Al₄InPSb₄(100) (space group I4̄), 14.4 Å thick film by DFT (PBEsol) => IP 4.95 eV
BeHg5Te6 (space group Cm), (010) surface, 20.2 Å film by SCAN+rVV10 => IP 5.00 eV